GGA-PBEsol gives VGaO2 [R-3m] an average volume per atom of 10.7 Å^3/atom.

Stillinger-Weber (force field) gives rhombohedral Hg4Se3Te [R3m] ((11-20) plane strained biaxially by -2.4%) an average volume per atom of 28.7 Å^3/atom.

r²SCAN predicts that BaVN2 [P4/nmm] has a density ρ of 5.915 g/cm^3, a ⟨d_NN⟩ of 2.070 Å, a lattice constant a of 3.908 Å, a c-axis lattice parameter of 7.949 Å and an average distance from the V site to the atoms in its nearest-neighbour shell of 1.731 Å.

AM05 gives monoclinic Cs5K3S2Se2 [Cm] an average electron effective mass of 0.35 mₑ.

r²SCAN+SOC gives Zr3V3C2N4 [P3m1] (remark: doubtful: it includes the strain energy of another functional's geometry) a ΔE_f of -1.24 eV atom⁻¹.

EV93 gives trigonal Zn8S3SeTe4 [P3m1] a hole effective mass (harmonic mean over directions) of 0.321 mₑ.

SevenNet-l3i5 (machine-learned potential) gives cubic V4SnTe8 [F-43m] an incompressibility of 34 GPa.

EAM (force field) predicts that rhombohedral W4Ti3 [R3m] has an incompressibility of 202 GPa.

GGA-PBEsol predicts that 15R-ZnS has a static dielectric constant of 8.9. In experiments on ZnS (phase not stated), the static permittivity is 8.7 (polycrystal, static (0 Hz)).

LDA gives trigonal CsPbBiF6 [P312] a computed band gap E_g of 3.18 eV.

HSEsol+SOC gives La2ZnSi [Pmc21] a DOS within ~0.2 eV of E_F of 0.848 states/eV per atom.

r²SCAN predicts that Zr2PdZn [P4/mmm] (remark: doubtful) has a bare in-plane plasma frequency ω_p,ab of 4.315 eV.